1. intermetallic MnAu7 in I4/mmm, no. 139: DFT (r2SCAN) abs. cross section per particle volume (small sphere in water, 400–700 nm) 25 μm²/μm³, abs. cross section per particle volume (small sphere in water, 700–1350 nm) 3.1 μm²/μm³